CaZnGe [F-43m] | PET-MAD-S 1.6 (machine-learned potential) (remark: without LO-TO splitting) | top optical phonon: 221 cm⁻¹
PdIn<sub>2</sub>SnBi [P3m1] | PBEsol | volume: 25 Å³ per atom